Calculated properties

With r2SCAN with HSE06 band edges, we obtain for PdSb on a Si(001) substrate (remark: this method failed its lab check) an electron barrier height of 0.60 eV and a hole barrier height of 0.52 eV.

Calculations on Ca3Au on a CdSe(10-10) substrate with r2SCAN with HSE06 band edges (remark: this method failed its lab check) yield an electron barrier height of -0.86 eV and a hole barrier height of 2.28 eV.

Calculations on PdSi on a Si(001) substrate, with interfacial P with r2SCAN with HSE06 band edges (remark: this method failed its lab check) yield an electron barrier height of 0.34 eV and a hole barrier height of 0.78 eV.

Calculations on B0.6Y0.4O1.5 in contact with 4H-SiC with r2SCAN with hybrid band edges (remark: a learned potential made the glass; this method failed a lab check: barrier for electrons) yield a conduction-band offset ΔE_c (B0.6Y0.4O1.5 minus 4H-SiC) of 1.808 eV.

Calculations on the Hf(10-10)/Ga2Te5(100) contact with r2SCAN+rVV10 with HSE06 band edges (remark: this method failed a lab check: a barrier's change between two metals on one substrate) yield an electron barrier height of 0.66 eV and a hole barrier height of 0.83 eV.

With r2SCAN+rVV10 with HSE06 band edges, we obtain for the NiS(11-20)/ZnCN2(110) contact (remark: this method failed a lab check: a barrier's change between two metals on one substrate) an electron barrier height of 3.35 eV and a hole barrier height of 1.57 eV.

Calculations on CoSi on a c-BN(110) substrate with r2SCAN with HSE06 band edges (remark: this method failed its lab check) yield an electron barrier height of 2.76 eV and a hole barrier height of 3.02 eV.

Calculations on PdSn on H-terminated diamond(001) with r2SCAN with HSE06 band edges (remark: this method failed its lab check) yield an electron barrier height of 4.91 eV and a hole barrier height of 0.39 eV.

With r2SCAN with HSE06 band edges, we obtain for TiB on BP(110) (remark: this method failed its lab check) an electron barrier height of 1.34 eV and a hole barrier height of 0.60 eV.

With r2SCAN with HSE06 band edges, we obtain for YRh on H-terminated diamond(001) (remark: this method failed its lab check) an electron barrier height of 3.64 eV and a hole barrier height of 1.66 eV.

Calculations on NbRh on a BAs(001) substrate with r2SCAN with HSE06 band edges (remark: this method failed its lab check) yield an electron barrier height of 1.30 eV and a hole barrier height of 0.46 eV.

With r2SCAN+rVV10 with HSE06 band edges, we obtain for the HoMg(100)/BaWO4(001) contact (remark: this method failed a lab check: a barrier's change between two metals on one substrate; 4f levels left out) an electron barrier height of 0.93 eV and a hole barrier height of 5.29 eV.